reaction Ti(CH3CH(CH3)O)4(g) + 2 Al(N(CH3)2)3(g) → TiAl2(s) + 4 CH3CHCH2(g) + 2 CH3NCH2(g) + 4 HCN(g) + 4 CO(g) + 13 H2(g) by optB88-vdW//rev-vdW-DF2 (remark: this method missed its lab check, putting depositions too far uphill) => electronic reaction energy 25.84 eV, reaction free energy with each gas at 1 bar (200 °C) 5.74 eV, reaction free energy with each gas at 1 bar (300 °C) 2.32 eV, reaction free energy with each gas at 1 bar (400 °C) -1.12 eV
net ALD reaction Ni(CH2CHCH2)2(g) + 6 SiH2Cl2(g) → NiSi2(s) + 3 H2(g) + 2 CH3CHCH2(g) + 4 SiHCl3(g) by optB88-vdW//rev-vdW-DF2 (remark: this method missed its lab check, putting depositions too far uphill) => electronic reaction energy -2.89 eV, reaction free energy with each gas at 1 bar (200 °C) -3.79 eV, reaction free energy with each gas at 1 bar (300 °C) -3.98 eV, reaction free energy with each gas at 1 bar (400 °C) -4.18 eV
reaction Ru(CH2CHCHCH2)(PhEt)(g) + 2 N2H4(g) → Ru(s) + PhEt(g) + 4 HCN(g) + 5 H2(g), PhEt: ethylbenzene by r²SCAN+rVV10//rev-vdW-DF2 (remark: this method missed its lab check, putting depositions too far uphill) => electronic reaction energy 4.21 eV, reaction free energy with each gas at 1 bar (200 °C) -1.88 eV, reaction free energy with each gas at 1 bar (300 °C) -2.87 eV, reaction free energy with each gas at 1 bar (400 °C) -3.88 eV
Mo(PF3)6 (g) + 6 (CH3)2NNH2 (g) = Mo (s) + 12 HCN (g) + 6 PH3 (g) + 18 HF (g) by r²SCAN+rVV10//rev-vdW-DF2 (remark: this method missed its lab check, putting depositions too far uphill) => electronic reaction energy 33.26 eV, reaction free energy with each gas at 1 bar (200 °C) 8.51 eV, reaction free energy with each gas at 1 bar (300 °C) 4.07 eV, reaction free energy with each gas at 1 bar (400 °C) -0.38 eV
net ALD reaction MoO2Cl2(g) + 5 SiH2Cl2(g) → MoSi2(s) + 2 H2O(g) + 6 HCl(g) + 3 SiCl2(g) by rev-vdW-DF2 (remark: this method missed its lab check, putting depositions too far uphill) => electronic reaction energy 6.05 eV, reaction free energy with each gas at 1 bar (200 °C) 2.93 eV, reaction free energy with each gas at 1 bar (300 °C) 2.27 eV, reaction free energy with each gas at 1 bar (400 °C) 1.62 eV
reaction Rh(CH2CHCHCH2)Cp(g) + 2 HCHO(g) → Rh(s) + 9/2 C2H2(g) + 2 CO(g) + 3 H2(g) by rev-vdW-DF2 (remark: this method missed its lab check, putting depositions too far uphill) => electronic reaction energy 10.20 eV, reaction free energy with each gas at 1 bar (200 °C) 4.64 eV, reaction free energy with each gas at 1 bar (300 °C) 3.67 eV, reaction free energy with each gas at 1 bar (400 °C) 2.69 eV
reaction IrCl(CO)3(g) + 1/6 (CH3)2NNH2(g) → Ir(s) + 1/3 HCN(g) + 3 CO(g) + HCl(g) by optB88-vdW//rev-vdW-DF2 (remark: this method missed its lab check, putting depositions too far uphill) => electronic reaction energy 2.44 eV, reaction free energy with each gas at 1 bar (200 °C) 0.10 eV, reaction free energy with each gas at 1 bar (300 °C) -0.33 eV, reaction free energy with each gas at 1 bar (400 °C) -0.76 eV
the reaction Co(acac)3(g) + 2 SiH3CH3(g) → CoSi2(s) + 2 CH3CCH(g) + 3 CH2CO(g) + C2H4(g) + 3 CO(g) + 15/2 H2(g), acac: acetylacetonate by optB88-vdW//rev-vdW-DF2 (remark: this method missed its lab check, putting depositions too far uphill) => electronic reaction energy 13.82 eV, reaction free energy with each gas at 1 bar (200 °C) 2.65 eV, reaction free energy with each gas at 1 bar (300 °C) 0.69 eV, reaction free energy with each gas at 1 bar (400 °C) -1.28 eV